First-principles data

| Formula | Case | Theory | Remark | Result |
|---|---|---|---|---|
| ZrO2:Ba (Pca2₁, 3.12% cation-site substitution, 1.56% of O sites vacant for charge balance) | Zr31BaO63 SQS (one configuration), (001) film, in-plane strain -3% biaxial, single domain, long axis labelled 1, polarization axis labelled 3 with its sense taken from the fluorite parent | r2SCAN | not checked against measurements | piezoelectric modulus e31 -0.70 C/m2; piezoelectric modulus e32 -2.20 C/m2; piezoelectric modulus e15 -0.03 C/m2; piezoelectric modulus e24 0.80 C/m2 |
| ZrO2:Sr (Pca2₁, 6.25% cation-site substitution, 3.12% of O sites vacant for charge balance) | Zr30Sr2O62 SQS (one configuration), (001) film, in-plane strain -2% biaxial, single domain, long axis labelled 1, polarization axis labelled 3 with its sense taken from the fluorite parent | r²SCAN+rVV10 | not checked against measurements | piezoelectric modulus e31 -0.63 C/m2; piezoelectric modulus e32 -2.34 C/m2; piezoelectric modulus e15 -0.06 C/m2; piezoelectric modulus e24 0.64 C/m2 |
| ZrO2:Ba (Pca2₁, 6.25% cation-site substitution, 3.12% of O sites vacant for charge balance) | Zr30Ba2O62 SQS (one configuration), (001) film, in-plane strain -2% biaxial, single domain, long axis labelled 1, polarization axis labelled 3 with its sense taken from the fluorite parent | PBEsol | not checked against measurements | piezoelectric modulus e31 -0.82 C/m2; piezoelectric modulus e32 -2.22 C/m2; piezoelectric modulus e15 -0.10 C/m2; piezoelectric modulus e24 0.65 C/m2 |
| Hf0.5Zr0.5O2:Gd (Pca2₁, 6.25% cation-site substitution, 1.56% of O sites vacant for charge balance) | Hf15Zr15Gd2O63 SQS (one configuration), (001) film, in-plane strain -3% biaxial, single domain, long axis labelled 1, polarization axis labelled 3 with its sense taken from the fluorite parent | r2SCAN | not checked against measurements | piezoelectric modulus e31 -0.53 C/m2; piezoelectric modulus e32 -1.90 C/m2; piezoelectric modulus e15 0.06 C/m2; piezoelectric modulus e24 0.85 C/m2 |
| wurtzite-structure AlN containing 33.3 at.% magnesium and 16.7 at.% tantalum relative to total cations | fully relaxed, single Al24Mg16Ta8N48 SQS, single domain | PBEsol | not checked against measurements | piezoelectric modulus e31 -0.61 C/m2; piezoelectric modulus e15 -0.19 C/m2; e31,f -4.01 C/m2 |
| ZrO2:Al (Pca2₁, 6.25% cation-site substitution, 1.56% of O sites vacant for charge balance) | Zr30Al2O63 SQS (one configuration), (111) film, in-plane strain 0% biaxial, single domain, long axis labelled 1, polarization axis labelled 3 with its sense taken from the fluorite parent | r²SCAN+rVV10 | not checked against measurements | piezoelectric modulus e31 -1.24 C/m2; piezoelectric modulus e32 -2.08 C/m2; piezoelectric modulus e15 -0.15 C/m2; piezoelectric modulus e24 1.03 C/m2 |
| ZrO2 (polar orthorhombic, Pca2_1) co-doped with La on 12.5% and Ti on 6.25% of cation sites, with charge-compensating vacancies on 3.12% of the O sublattice | σ = 0, Zr26La4Ti2O62 SQS (one configuration), monodomain, direction 1 = longest axis, direction 3 = +P defined from the fluorite structure | HSE06 | not checked against measurements; the polar phase is strongly distorted | piezoelectric modulus e31 0.75 C/m2; piezoelectric modulus e32 -0.53 C/m2; piezoelectric modulus e15 0.36 C/m2; piezoelectric modulus e24 1.75 C/m2 |
| ZnO (wurtzite), Be content 50% of cation sites | fully relaxed, single Zn24Be24O48 SQS, single domain | PBEsol | not checked against measurements | piezoelectric modulus e31 -0.48 C/m2; piezoelectric modulus e15 -0.31 C/m2; e31,f -0.77 C/m2 |
| polar orthorhombic (Pca21) Hf0.5Zr0.5O2 with Y on 12.5% of the cation sites and compensating vacancies on 3.12% of the O sites | stress-free, one quasi-random Hf14Zr14Y4O62 cell, single domain, axis 1 the long one and 3 along the polarization as counted from fluorite | HSE06 | not checked against measurements | piezoelectric modulus e31 -0.14 C/m2; piezoelectric modulus e32 -0.98 C/m2; piezoelectric modulus e15 0.17 C/m2; piezoelectric modulus e24 0.66 C/m2 |
| Hf0.5Zr0.5O2 in the polar orthorhombic Pca2_1 structure doped with Ge at 6.25% of cation sites and containing uncompensated O vacancies at 3.12% of O sites | σ = 0, Hf15Zr15Ge2O62 SQS (one configuration), monodomain, direction 1 = longest axis, direction 3 = +P defined from the fluorite structure | LDA | not checked against measurements | piezoelectric modulus e31 -2.06 C/m2; piezoelectric modulus e32 -2.12 C/m2; piezoelectric modulus e15 -0.62 C/m2; piezoelectric modulus e24 0.60 C/m2 |
| polar orthorhombic (Pca21) ZrO2 with In on 6.25% of the cation sites and compensating vacancies on 1.56% of the O sites | (001) film at -2% biaxial strain, one quasi-random Zr30In2O63 cell, single domain, axis 1 the long one and 3 along the polarization as counted from fluorite | LDA | not checked against measurements | piezoelectric modulus e31 -0.42 C/m2; piezoelectric modulus e32 -1.65 C/m2; piezoelectric modulus e15 0.09 C/m2; piezoelectric modulus e24 0.89 C/m2 |
| Hf0.5Zr0.5O2:La (Pca2₁, 18.8% cation-site substitution, 4.69% of O sites vacant for charge balance) | σ = 0, Hf13Zr13La6O61 SQS (one configuration), monodomain, direction 1 = longest axis, direction 3 = +P defined from the fluorite structure | r2SCAN | not checked against measurements; the polar phase is strongly distorted | piezoelectric modulus e31 -1.16 C/m2; piezoelectric modulus e32 -0.66 C/m2; piezoelectric modulus e15 -0.02 C/m2; piezoelectric modulus e24 0.60 C/m2 |
| wurtzite AlN with Sc on 50% of the cation sites, with the dopants filling whole columns along c | stress-free, Al24Sc24N48 cell, single domain | r2SCAN | - | piezoelectric modulus e31 -0.83 C/m2; piezoelectric modulus e15 -0.16 C/m2; e31,f -3.94 C/m2 |
| Hf0.5Zr0.5O2 (polar orthorhombic, Pca2_1) co-doped with Al on 12.5% and Si on 6.25% of cation sites, with charge-compensating vacancies on 3.12% of the O sublattice | σ = 0, Hf13Zr13Al4Si2O62 SQS (one configuration), monodomain, direction 1 = longest axis, direction 3 = +P defined from the fluorite structure | HSE06 | not checked against measurements; the polar phase is strongly distorted | piezoelectric modulus e31 -1.95 C/m2; piezoelectric modulus e32 -1.13 C/m2; piezoelectric modulus e15 -0.45 C/m2; piezoelectric modulus e24 0.57 C/m2 |
| polar orthorhombic (Pca21) Hf0.5Zr0.5O2 | (001) film at -3% biaxial strain, one quasi-random Hf16Zr16O64 cell, single domain, axis 1 the long one and 3 along the polarization as counted from fluorite | PBEsol | not checked against measurements | piezoelectric modulus e31 -0.63 C/m2; piezoelectric modulus e32 -1.77 C/m2; piezoelectric modulus e15 0.03 C/m2; piezoelectric modulus e24 0.92 C/m2 |
| polar orthorhombic (Pca21) ZrO2 with Mg on 3.12% of the cation sites and compensating vacancies on 1.56% of the O sites | (001) film at -3% biaxial strain, one quasi-random Zr31MgO63 cell, single domain, axis 1 the long one and 3 along the polarization as counted from fluorite | PBEsol | not checked against measurements | piezoelectric modulus e31 -0.11 C/m2; piezoelectric modulus e32 -2.08 C/m2; piezoelectric modulus e15 0.06 C/m2; piezoelectric modulus e24 0.98 C/m2 |
| Pca2_1 ZrO2:Mo with 12.5% Mo and 6.25% charge-compensating vacancies, both on the cation sublattice | σ = 0, Zr26Mo4O64 SQS (one configuration), monodomain, direction 1 = longest axis, direction 3 = +P defined from the fluorite structure | r2SCAN | not checked against measurements | piezoelectric modulus e31 -2.18 C/m2; piezoelectric modulus e32 -1.98 C/m2; piezoelectric modulus e15 -0.45 C/m2; piezoelectric modulus e24 0.66 C/m2 |
| HfO2:Sr (Pca2₁, 3.12% cation-site substitution, 1.56% of O sites vacant for charge balance) | Hf31SrO63 SQS (one configuration), (001) film, in-plane strain -3% biaxial, single domain, long axis labelled 1, polarization axis labelled 3 with its sense taken from the fluorite parent | r2SCAN | not checked against measurements | piezoelectric modulus e31 -0.70 C/m2; piezoelectric modulus e32 -1.66 C/m2; piezoelectric modulus e15 0.00 C/m2; piezoelectric modulus e24 0.73 C/m2 |
| wurtzite AlN with Li on 16.7% of the cation sites and Ta on 16.7% of the cation sites | stress-free, one quasi-random Al32Li8Ta8N48 cell, single domain | r2SCAN | not checked against measurements | piezoelectric modulus e31 -0.44 C/m2; piezoelectric modulus e15 -0.09 C/m2; e31,f -2.47 C/m2 |
| Pca21-phase ZrO2 in which Si fills adjacent cation planes normal to a in turn, on 12.5% of the cation sites | zero stress, Zr28Si4O64 supercell, single domain, axis 1 ∥ long axis, axis 3 ∥ P (fluorite reference) | r²SCAN+rVV10 | not checked against measurements | piezoelectric modulus e31 -0.60 C/m2; piezoelectric modulus e32 -1.66 C/m2; piezoelectric modulus e15 -0.03 C/m2; piezoelectric modulus e24 0.97 C/m2 |
| polar orthorhombic (Pca21) ZrO2 with Sc on 12.5% of the cation sites and compensating vacancies on 3.12% of the O sites | stress-free, one quasi-random Zr28Sc4O62 cell, single domain, axis 1 the long one and 3 along the polarization as counted from fluorite | PBEsol | not checked against measurements | piezoelectric modulus e31 1.57 C/m2; piezoelectric modulus e32 -1.45 C/m2; piezoelectric modulus e15 0.08 C/m2; piezoelectric modulus e24 0.92 C/m2 |
| GaN (wurtzite), B content 20.8% of cation sites | fully relaxed, single Ga38B10N48 SQS, single domain | PBEsol | not checked against measurements | piezoelectric modulus e31 -0.51 C/m2; piezoelectric modulus e15 -0.27 C/m2; e31,f -0.47 C/m2 |